Simulation summary

Within r²SCAN, Mo in an interstitial position in luzonite AlGa3As4 (P-43m, cubic) (an ordered alloy) is found to have a nearest-neighbour Mo–Ga distance, charge state +2 of 2.59 Å, a nearest-neighbour Mo–Ga distance, charge state +1 of 2.59 Å and a nearest-neighbour Mo–Ga distance, charge state 0 of 2.54 Å.